With vdW-DF2, we obtain for CsNdO2 (space group R-3m) (at 4 GPa) a calculated bandgap energy of 0.86 eV.